Computed values

1. a-InGaO (In:Ga = 1:1), O atom (of a hydroxyl; neighbours Ga at 2.15 Å (which has 5 O), In at 2.16 Å (5 O), In at 2.35 Å (6 O); H at 0.979 Å; 0.98 Å from the defect) at interstitial H (charge +1; as a hydroxyl; nearest metals Ga at 2.5 Å, In at 2.6 Å, In at 2.9 Å, Ga at 3.1 Å and Ga at 3.2 Å): LAK with a full core hole on r²SCAN geometries (remark: such values missed their lab check; a learned potential made the glass) O K-edge XAS onset shift vs. the same atom in the defect-free structure 2.22 eV, change in oxygen K-edge X-ray absorption centroid energy from that of the same atom without the defect 0.64 eV
2. breaking of the Si-O bond in a cluster model of SiO2, Si(OH)3-OSiH3, on reaction with H3PO4 in the aqueous phase, no further explicit waters, etchant at 1 mol/L, associative path: r²SCAN-D4/SMD//B3LYP-D4 (remark: this method missed its lab check) Gibbs free energy of association of the separated reactants into the reactant complex at 25 °C 10.2 kJ/mol, activation free energy ΔG‡ from the isolated reactants to TS1 at 25 °C (H transfer with formation of the Si-O bond) 72.5 kJ/mol, Gibbs free energy change for forming the intermediate adduct from the separated reactants at 25 °C 59.4 kJ/mol, relative Gibbs energy of the post-reaction complex (25 °C, separated reactants as zero) 21.2 kJ/mol
3. Br-substituted H/4H-SiC(000-1) (one H atop each outermost C, 9.2 H per nm² replaced), removal of one surface atom as SiBr4(g), simulation cell with a 0.98 nm² cross-section parallel to the surface: RPBE//r²SCAN+rVV10 (remark: not checked against measurements; a rebuilt layer, which a real surface needn't reach; an upper bound; its electronic state is in doubt; on the hexagonally stacked one of this polytype's two terraces) removal energy at the easiest site found, with any ligands taken from the surface 0.88 eV
4. F migration toward the Co/Si-terminated (100) face of CoSi from just beneath it, least strongly bound atom of the F adlayer (5.1 nm⁻², 4 per cell), from its lowest-energy site within 2.15 Å below the surface to its lowest-energy adsorption site, other adatoms remaining on the surface: RPBE + harmonic transition-state theory on rescaled rev-vdW-DF2 geometries and vibrations (remark: not checked against measurements; the saddle leads to a state with another adatom moved) lg(k/s⁻¹) at 200 °C 12.4, lg(k/s⁻¹) at 300 °C 12.5, lg(k/s⁻¹) at 400 °C 12.6
5. a single Cu adatom on Al(111) with Zr in a quarter of its top layer: r²SCAN+rVV10 (remark: the adatom is metastable, as it's lower once it enters or rearranges the surface; the added element's arrangement is assumed) d(ad–Al), shortest, most stable site 2.36 Å, perpendicular height over the clean surface's highest atom, in the most favorable site 1.48 Å, magnitude of the Hirshfeld atomic spin population N↑ − N↓ of the adatom at the minimum-energy site 0.00 μ_B
6. lone N atom on free-standing monolayer h-BN with a four-atom defect hole consisting of one B site and its three neighbouring sites, where it comes down on the surface: r²SCAN+rVV10 (remark: bonds of the sheet break open) guest–midplane distance 0.36 Å, q_Bader(N) -1.60 e, magnetic moment in the PAW sphere of N 0.64 μ_B, minimum interatomic distance d_min between guest nitrogen and the sheet's boron 1.41 Å, max. atomic displacement (sheet) 0.32 Å, net spin moment 1 μ_B
7. magnesium oxide in Fm-3m, F_O–F_O complex, charge 0, atom: Mg with 5 O at 2.07 to 2.14 Å and 1 F at 2.09 Å, 2.1 Å from the defect: HSE06 ΔSCF on r²SCAN geometries (remark: such values missed their lab check, which had only other elements; the frozen core may make Mg's shifts 10 to 20% too large) Mg 2p binding energy shift with respect to the pristine bulk 0.06 eV
8. one Sn atom on a free-standing 1H-MoTe2 sheet with an isolated Mo vacancy, at the site of strongest binding: r²SCAN+rVV10 distance of the atom from the monolayer mid-plane 0.00 Å, q_Bader(Sn) 0.86 e, Sn magnetic moment (Hirshfeld) 0.00 μ_B, net magnetic moment (spin) 0.0 μ_B, shortest Sn–Te distance d_min 2.89 Å
9. interstitial H near the interface of HfO2 on GaN(0001), 1.1 Å into the amorphous HfO2 from interface 1, the Ga face, (0001), of GaN against HfO2, bonded to 1 O at charge +1, bonded to 1 Ga + 1 Hf at charge -1: TASK (remark: one site in one model; one charge is only metastable; the H stays a proton, with its electrons on the stack's own atoms; the same calculation in HSE06 missed its lab check) (+1/0) charge transition level above the VBM of GaN 5.08 eV
10. a-GaZnO (Ga:Zn = 1:1), O atom (bonded to 3 Ga and 1 Zn; to 2 Ga and 1 Zn without the defect; 3.86 Å from the defect) at interstitial H (charge +1; as a hydroxyl; nearest metals Ga at 2.4 Å, Ga at 2.4 Å, Zn at 2.5 Å, Zn at 2.6 Å and Zn at 2.9 Å): HSE06 on r²SCAN geometries (remark: such values missed their lab check; a learned potential made the glass) ¹⁷O NMR quadrupolar coupling parameter C_Q 3.42 MHz
11. a-InZnO (In:Zn = 1:3), O atom (bonded to 4 Zn; 2.51 Å from the defect) at an O vacancy with one H 2.2 Å away (charge -1; as H on metal; the missing O was bonded to 1 In and 3 Zn; the metals nearest to the vacant site are Zn at 1.6 Å, In at 1.9 Å, Zn at 2.1 Å, Zn at 2.2 Å and Zn at 3.2 Å): HSE06 on r²SCAN geometries (remark: such values missed their lab check; a learned potential made the glass; the structure isn't a minimum in HSE06; it may ionize in a larger cell; metals trap two of the electrons, and in HSE06 such forms are almost never as stable as charge +1) ¹⁷O NMR quadrupolar coupling parameter C_Q 2.74 MHz
12. Pd-for-Ti substitution in amorphous TiSi, site-averaged: DFT-r2SCAN (remark: not checked against measurements; a learned potential made the glass) substitution energy relative to bulk Pd and bulk Ti 0.55 eV
13. interstitial H near the SiO2/GaN(1-100) interface, 1.3 Å into GaN from interface 2, charge +1 configuration bonded to 1 N, charge -1 configuration bonded to 3 Ga: TASK (remark: one site in one model; a metastable level in HSE06; the H stays a proton, with its electrons on the stack's own atoms; its depth differs with its charge; the same calculation in HSE06 missed its lab check) (0/-1) charge transition level above the VBM of GaN 2.41 eV
14. a 3-atom Mg cluster on Ti(0001), lowest flat-lying form: DFT-PBEsol (remark: the program warned about an electronic state; the slab's magnetism may be an artefact) shortest Mg-Mg internuclear distance in the cluster 3.53 Å, shortest distance to a surface Ti atom 2.69 Å, total Hirshfeld spin moment of the cluster 0.0 μ_B, adhesion energy of the cluster to the support, without cluster relaxation energy (positive = attractive) 5.89 eV
15. vacancy-compensated Ca-doped Pca2₁ HfO2, Ca on 6.25% of cation sites and vacancies on 3.12% of O sites, (111) film biaxially strained by -2%, one Hf30Ca2O62 SQS, P reversal in 32 f.u., lowest path found, path unconstrained: HSE06 on r²SCAN+rVV10 geometries calculated E_g (at the transition state) 5.46 eV
16. pristine (110) face of NiAl, ordered monolayer of the phosphonic acid C8H19O3P (R-PO(OH)2 → RPO3H* + ½ H2, R = octyl), molecular coverage 3.46 nm⁻², 2 per periodic cell: rev-vdW-DF2 (remark: this kind of calculation missed its lab check; such tilts were far too large) tail tilt ⟨θ⟩ from the surface normal 49 deg